Computed values

[DFT-r2SCAN] heavily doped β-Ga₂O₃ (C2/m) in which V occupies 1.67% of the Ga positions (N_V = 6.3×10²⁰ cm⁻³), charge-neutral periodic doping, site bonded to 6 oxygen atoms, cell fixed to the undoped r2SCAN lattice, no spin-orbit interaction (remark: not checked against measurements): band center of the lowest majority-spin V d-derived CB state above the valence-band maximum = 3.44 eV, bottom of the lowest V d level in the majority-spin channel of the conduction band, relative to the valence band maximum = 3.42 eV, top of the lowest V d level in the majority-spin channel of the conduction band above the valence band maximum = 3.48 eV, filling fraction of the lowest majority-spin V d level resonant with the conduction band = 0.0 %, V weight of the lowest majority-spin V d level in the conduction band = 81 %